Computed values

Crystal; Space group; System; Method; Remark; Surface energy [J/m²]
Ba1 Bi1 K1 O7 U1; Imma, no. 74; (010) slab; r2SCAN; -; 0.75
Ir4Zn3Al; Im-3m; (110) surface; r2SCAN; -; 2.14
Ga1 Mg2 Zn3; P63/mmc, no. 194; (0001) slab, another cut; r2SCAN; -; 0.84
Mn2AlB2 MAB phase; Cmmm; (041) surface; PBEsol; -; 2.58
ordered MnGe0.25Si0.75; P21, no. 4; (010) slab; r2SCAN; -; 1.58
low-temperature monoclinic BaBiO3; P21/c, no. 14; (010) slab; r2SCAN; -; 0.71
N2 Ti1 W1; P63/mmc, no. 194; (10-10) slab; PBEsol; -; 1.73
XeF2; I4/mmm; (111) surface; r²SCAN+rVV10; -; 0.19
As1 B1 Ca16 N32 Si14; P2, no. 3; (011) slab; r2SCAN; may be polar; 1.69
Be2 Ge1 O4; P21/c, no. 14; (100) slab; r2SCAN; -; 0.66
Al1 Fe1 Ir1 Ti1; F-43m, no. 216; (210) slab, no spin; r2SCAN; -; 3.22
CuB6Se2; C2/c; (010) surface; r2SCAN; may be polar; 0.46
Cd1 Ga2 N4 Si1; R-3, no. 148; (0001) slab; r2SCAN; -; 0.94
ordered Cs2Te1.5S1.5; P1, no. 1; (010) slab; r2SCAN; -; 0.16
In1 Rh4 Sc3; Im-3m, no. 229; (111) slab; r2SCAN; -; 1.99
NbGe2; Pnma; (001) surface; r2SCAN; -; 0.98
(C2H6)(CH4)(HCl)2(PBrF2); P1, no. 1; (101) slab; r²SCAN+rVV10; perhaps lowered by a distortion; 0.09
Au5 Ca1; F-43m, no. 216; (111) slab, another cut; r2SCAN; -; 0.88
N4 Ti1 Zn2 Zr1; P3m1, no. 156; (01-12) slab; PBEsol; may be polar; 1.20
Al2 Ga4 P4 S3; Imm2, no. 44; (712) slab; r2SCAN; -; 0.82
In2 Ir4 Nb3 Sb3; P-43m, no. 215; (221) slab; r²SCAN+rVV10; may be polar; 1.99
Be1 Hg1 Te2; Pna21, no. 33; (010) slab; r²SCAN+rVV10; -; 0.34
Ge6 La3 N11; P4bm, no. 100; (110) slab; r2SCAN; -; 1.78
Cs2TlP7; Cc; (31-1) surface; r²SCAN+rVV10; -; 0.27